DFT results

According to r2SCAN, Au5Ca (space group F-43m, cubic) has a λ_e-ph of 0.517 and a 300 K electron mean free path of 7.015 nm.